compound & method & remark & ρ (insulator) [g/cm^3] & high-frequency dielectric constant of the insulator \\
\hline
a-Ta2Ti2O9/4H-SiC interface & r2SCAN meta-GGA & a learned potential made the glass & 5.246 & 4.205 \\
a-Mg0.8Hf0.2O1.2/4H-SiC interface & r2SCAN meta-GGA & a learned potential made the glass & 4.739 & 3.189 \\
a-Sn0.8Al0.2O1.9/4H-SiC interface & r2SCAN meta-GGA & a learned potential made the glass & 5.718 & 3.851 \\
amorphous AlSmO3 on InAs & r2SCAN meta-GGA & a learned potential made the glass; this method failed its lab check & 5.323 & 3.332 \\
a-SiO0.8N0.8/ML WS2 interface & r2SCAN meta-GGA & a learned potential made the glass; this method failed its lab check & 2.489 & 2.884 \\
amorphous Ti0.6Sn0.4O2 on GaN & r2SCAN meta-GGA & a learned potential made the glass & 4.292 & 4.113 \\
a-Si0.7Ge0.3O2/Si interface & r2SCAN meta-GGA & a learned potential made the glass; this method failed its lab check & 2.598 & 2.217 \\
a-Zr0.7Ti0.3O2/Si interface & r2SCAN meta-GGA & a learned potential made the glass; this method failed its lab check & 4.862 & 4.776 \\
a-P0.8Ti0.2O2.4/4H-SiC interface & r2SCAN meta-GGA & a learned potential made the glass & 2.097 & 2.366 \\
a-B0.5Zr0.5O1.07N0.46/4H-SiC interface & r2SCAN meta-GGA & a learned potential made the glass & 3.903 & 4.044 \\
a-Zn0.6Dy0.4O0.87N0.22/Ge interface & r2SCAN meta-GGA & a learned potential made the glass; this method failed its lab check & 6.909 & 4.471 \\
a-La0.7Sc0.3O1.09N0.27/4H-SiC interface & r2SCAN meta-GGA & a learned potential made the glass & 5.453 & 4.674 \\
a-Hf0.6Ga0.4O1.8/GaN interface & r2SCAN meta-GGA & a learned potential made the glass & 7.427 & 3.789 \\
a-Ti0.6Si0.4O1.71N0.19/4H-SiC interface & r2SCAN meta-GGA & a learned potential made the glass & 2.764 & 3.541 \\
a-Ba0.7Ti0.3O1.3/4H-SiC interface & r2SCAN meta-GGA & a learned potential made the glass & 4.546 & 3.305 \\
a-La0.8Dy0.2O1.5/GaN interface & r2SCAN meta-GGA & a learned potential made the glass & 6.527 & 4.232 \\
amorphous La0.6Dy0.4O1.5 on 4H-SiC & r2SCAN meta-GGA & a learned potential made the glass & 6.811 & 4.067 \\
a-LaO0.91N0.39/GaAs interface & r2SCAN meta-GGA & a learned potential made the glass; this method failed its lab check & 5.761 & 4.998 \\
a-Nd0.5Zr0.5O1.5N0.17/GaN interface & r2SCAN meta-GGA & a learned potential made the glass & 6.004 & 4.510 \\
a-Si0.8Al0.2O1.9/Si interface & r2SCAN meta-GGA & a learned potential made the glass; this method failed its lab check & 2.261 & 2.173 \\
a-MgZrO3/Ge interface & r2SCAN meta-GGA & a learned potential made the glass; this method failed its lab check & 4.395 & 3.787 \\
amorphous AlPO4 on monolayer MoS2 & r2SCAN meta-GGA & a learned potential made the glass; this method failed its lab check & 2.137 & 2.068 \\
a-La0.9Si0.1O1.55/GaN interface & r2SCAN meta-GGA & a learned potential made the glass & 5.859 & 4.003 \\
a-Y0.8Si0.2O1.6/ML MoSe2 interface & r2SCAN meta-GGA & a learned potential made the glass; this method failed its lab check & 4.620 & 3.504 \\
a-Mg0.7Hf0.3O1.3/SiGe interface & r2SCAN meta-GGA & a learned potential made the glass; this method failed its lab check & 5.459 & 3.300 \\
a-Zr0.7La0.3O1.85/InAlAs2 interface & r2SCAN meta-GGA & a learned potential made the glass; this method failed its lab check & 5.411 & 4.270 \\
amorphous Zn0.9Ta0.1O0.7N0.3 on GaN & r2SCAN meta-GGA & a learned potential made the glass & 5.722 & 4.759 \\
a-PrO1.29N0.14/4H-SiC interface & r2SCAN meta-GGA & a learned potential made the glass & 6.132 & 4.596 \\
a-Si0.7Ti0.3O2/4H-SiC interface & r2SCAN meta-GGA & a learned potential made the glass & 2.359 & 2.533 \\
a-Hf0.8Si0.2O2/Ge interface & r2SCAN meta-GGA & a learned potential made the glass; this method failed its lab check & 7.285 & 3.510 \\
a-Si0.7B0.3O0.41N0.96/4H-SiC interface & r2SCAN meta-GGA & a learned potential made the glass & 2.444 & 3.136 \\
a-LaYO3/GaN interface & r2SCAN meta-GGA & a learned potential made the glass & 5.471 & 3.926 \\